## ScTi2N3 (P-3m1)
r2SCAN meta-GGA results
density ρ: 5.04 g/cc
energy above the convex hull of competing phases: 11 meV/atom
crystal binding energy relative to isolated atoms: 6.64 eV per atom
density of states at the Fermi level: 0.35 per eV per atom

## Ca3ZnMnO6 (R-3c)
r2SCAN meta-GGA results
density ρ: 4.41 g/cc
energy above the convex hull of competing phases: -1 meV/atom
crystal binding energy relative to isolated atoms: 5.22 eV per atom